monoclinic PbWS2Se2 (space group #10) (-0.8% uniaxial deformation along [001]) was studied in rev-vdW-DF2 (remark: doubtful), where its electronic density of states near the Fermi level (within about 0.2 eV) equals 0.335 states/eV per atom.
Ge2C3 (space group R-3m) was studied in PBEsol, where its V/N equals 10.3 Å^3/atom.
Within PBE+U, monoclinic Cs4CrO4 (space group #15) is found to have a V/N of 25.6 Å^3/atom.
orthorhombic CoAg2Cu (space group #25) was studied in PBE, where its magnetic moment equals 0.40 μB/atom.